Calculations on Ce-alloyed polar Pca2₁ ZrO₂ with Ce on 9.38% of cation sites (stress-free, one quasi-random Zr29Ce3O64 cell) with r2SCAN yield a unit-cell edge length a of 5.313 Å, a cell parameter b of 5.111 Å and a lattice constant c of 5.141 Å. Calculations on pseudomorphic Ag on Rh(100) with r2SCAN+rVV10 (remark: this method missed its lab check on wetting) yield a film growth energy per atom for ML 1 with unstrained bulk metal as the reference (negative sign = wetting) of -0.42 eV, a formation energy per atom of monolayer 2 relative to the unstrained bulk metal of 0.03 eV, a formation energy per atom of monolayer 3 relative to the unstrained bulk metal of 0.07 eV, an excess surface energy of the monolayer-covered substrate over the bare substrate, bulk-metal reference of -0.95 J/m^2, an E_b per atom at 1 ML vs. free atoms (positive = bound) of 3.60 eV and an energy per film atom to move the first monolayer from on top of the substrate to just below its top layer of 1.03 eV.